First-principles data

| compound | symmetry | theory | bulk modulus [GPa] | lab value |
|---|---|---|---|---|
| Tm | R-3m | DFT-r2SCAN | 45 | Tm (hcp, P63/mmc): bulk modulus 44.5 GPa (300 K, adiabatic) |
| Zn2(O2)(SeO4)2 | P21/c | DFT-r2SCAN | 22 | - |
| CuMg14AlO16 | Pmmm | DFT-r2SCAN | 168 | - |
| MnCoB2 (manganese cobalt boride) | #31 | DFT-r2SCAN | 259 | - |
| Sc3GeSe2 | #71 | DFT-r2SCAN | 84 | - |
| DyNi4As2 (dysprosium nickel arsenide) | #136 | DFT-r2SCAN | 162 | - |
| HfZr3Sn2N2 (hafnium zirconium tin nitride) | #156 | DFT-r2SCAN | 151 | - |
| TiNb2Sb (titanium niobium antimonide) | #40 | DFT-r2SCAN | 161 | - |
| PdSb2O6 | #136 | DFT-r2SCAN | 196 | - |
| C14 YRu2 | - | DFT-r2SCAN | 176 | - |
| K2SrThS4 | P2/m | r2SCAN+rVV10 | 41 | - |
| CaGa2SiN4 | #121 | DFT-r2SCAN | 161 | - |
| TiPd4Pt3 intermetallic | #71 | DFT-r2SCAN | 215 | - |
| KYGeS4 | P21 | r2SCAN+rVV10 | 30 | - |
| EuNiGe2 (europium nickel germanide) | #63 | DFT-r2SCAN | 88 | - |
| Ni9AlSi2 | P4/mmm | DFT-r2SCAN | 227 | - |
| Cu2MnSe4 | Imma | DFT-r2SCAN | 67 | - |
| La2Au4ZnGe3 | P-4m2 | DFT-r2SCAN | 102 | - |
| Na3FeS3 (sodium iron sulfide) | #14 | DFT-r2SCAN | 29 | - |
| sudovikovite (PtSe2) | - | r2SCAN+rVV10 | 46 | - |
| K2PaF7 | C2/c | DFT-r2SCAN | 39 | - |
| Ti5AuIn4 | P4/mmm | DFT-r2SCAN | 106 | - |
| Th(SeO3)2 | #14 | DFT-r2SCAN | 42 | - |
| VNiRuGa intermetallic | #119 | DFT-r2SCAN | 228 | - |